Simulation summary

Calculations on the gas-phase dissociation Si(NMe2)(OMe) → Si(OMe) + NMe2 with ωB97M-V//ωB97X-D3(BJ) (remark: not checked against measurements) yield a ΔE_diss(0 K) of 4.00 eV. Calculations on gas-phase MoClBr fragmenting into MoCl and atomic bromine with B2GP-PLYP-D3(BJ)//ωB97X-D3(BJ) (remark: not checked against measurements) yield a ΔE_diss(0 K) of 3.39 eV. With CCSD(T)//ωB97X-D3(BJ), we obtain for the gas-phase dissociation Si(NMe2)(OH) → Si(NMe2) + OH (remark: not checked against measurements) a ΔE_diss(0 K) of 5.14 eV. Calculations on the gas-phase dissociation AlMe2(SiCl3) → AlMe2 + SiCl3 with ωB97M-V//ωB97X-D3(BJ) (remark: not checked against measurements) yield a ΔE_diss(0 K) of 3.28 eV. Calculations on the gas-phase dissociation BMeI → BI + CH3 with PBE0-D3(BJ)//ωB97X-D3(BJ) (remark: not checked against measurements) yield a ΔE_diss(0 K) of 3.24 eV. With PBE0-D3(BJ)//ωB97X-D3(BJ), we obtain for the gas-phase dissociation SiH3(Me-amd) → SiH3 + Me-amd (Me-amd: N,N'-dimethylacetamidinato) (remark: not checked against measurements) a ΔE_diss(0 K) of 3.72 eV. Calculations on the gas-phase dissociation SiHMe(OEt) → SiHMe + OEt with ωB97M-V//ωB97X-D3(BJ) (remark: not checked against measurements; a structure keeps a stray imaginary mode) yield a ΔE_diss(0 K) of 3.58 eV. Calculations on the gas-phase dissociation Hdmpd → CH3CCHC(CH2)CH3 + CH3 (parent molecule: 2,4-dimethyl-1,3-pentadiene) with ωB97M-V//ωB97X-D3(BJ) (remark: not checked against measurements) yield a ΔE_diss(0 K) of 4.10 eV. Calculations on gas-phase TaOF fragmenting into TaO and atomic fluorine with PBE0-D3(BJ)//ωB97X-D3(BJ) (remark: not checked against measurements) yield a ΔE_diss(0 K) of 5.94 eV. Calculations on gas-phase WSCl2 fragmenting into WSCl and atomic chlorine with PBE0-D3(BJ)//ωB97X-D3(BJ) (remark: not checked against measurements; a ground state's spin is unsure) yield a ΔE_diss(0 K) of 4.53 eV. Calculations on gas-phase SiH3(NSi2H6) fragmenting into SiH2(NSi2H6) and atomic hydrogen with B2GP-PLYP-D3(BJ)//ωB97X-D3(BJ) (remark: not checked against measurements) yield a ΔE_diss(0 K) of 3.79 eV. Calculations on the gas-phase dissociation Mo(CNMe) → Mo + CNMe (CNMe: methyl isocyanide) with CCSD(T)//ωB97X-D3(BJ) (remark: not checked against measurements; a ground state's spin is unsure) yield a ΔE_diss(0 K) of 0.60 eV. Calculations on gas-phase ZnBr homolysis to Zn and Br with B2GP-PLYP-D3(BJ)//ωB97X-D3(BJ) (remark: not checked against measurements) yield a ΔE_diss(0 K) of 1.63 eV. Calculations on gas-phase IrHCl fragmenting into IrH and atomic chlorine with B2GP-PLYP-D3(BJ)//ωB97X-D3(BJ) (remark: not checked against measurements) yield a ΔE_diss(0 K) of 3.33 eV. With r²SCAN-D4//ωB97X-D3(BJ), we obtain for the gas-phase dissociation CF2=C=CF2 → C3F3 + F (parent molecule: tetrafluoroallene) (remark: not checked against measurements) a ΔE_diss(0 K) of 4.94 eV. With r²SCAN-D4//ωB97X-D3(BJ), we obtain for gas-phase Zn(OH)2 fragmentation yielding Zn(OH) and OH (remark: not checked against measurements) a ΔE_diss(0 K) of 4.09 eV.